DFT results

1. a-Ge$_{0.45}$Se$_{0.28}$Te$_{0.19}$Sb$_{0.08}$: r2SCAN with HSE06's shift (remark: a learned potential made the glass; this method failed a lab check: Tauc gap, between like materials) calculated Tauc optical gap 0.570 eV
2. amorphous Zr64La18Y11Al7 oxide: r2SCAN (remark: a learned potential made the glass) static dielectric constant 23.4
3. a-Te$_{0.42}$S$_{0.39}$Ge$_{0.19}$: r2SCAN+rVV10 (remark: a learned potential made the glass) density (d) 4.205 g/cm^3, elastic modulus 18.1 GPa, mean coordination number (MCN) 2.46, average bond length 2.452 Å, formation energy per atom -0.0930 eV atom⁻¹
4. amorphous Sr42Ta38Y13Al7 oxide: r2SCAN+rVV10 (remark: a learned potential made the glass) density (d) 5.945 g/cm^3, elastic modulus 70.2 GPa, average cation coordination number 6.14, average bond length 2.292 Å, formation energy per atom -3.31 eV atom⁻¹
5. a-Ta$_{0.73}$Hf$_{0.19}$Nb$_{0.08}$O$_{x}$: r2SCAN (remark: a learned potential made the glass) static dielectric constant 18.8
6. Ni$_{0.79}$Mo$_{0.14}$B$_{0.07}$ amorphous alloy: r2SCAN (remark: a learned potential made the glass) density (d) 9.151 g/cm^3, mean coordination number (MCN) 12.2, average bond length 2.484 Å, formation energy per atom 0.0708 eV atom⁻¹
7. amorphous zirconium hafnium silicon oxide (Hf/(Zr+Hf+Si) = 0.12, Si/(Zr+Hf+Si) = 0.05): r2SCAN with HSE06's shift (remark: a learned potential made the glass) calculated Tauc optical gap 5.04 eV, RI at 633 nm 2.181
8. a-Te$_{0.34}$Se$_{0.32}$As$_{0.22}$Sb$_{0.12}$: r2SCAN+rVV10 (remark: a learned potential made the glass) density (d) 5.146 g/cm^3, elastic modulus 18.0 GPa, mean coordination number (MCN) 2.44, average bond length 2.625 Å, formation energy per atom -0.00235 eV atom⁻¹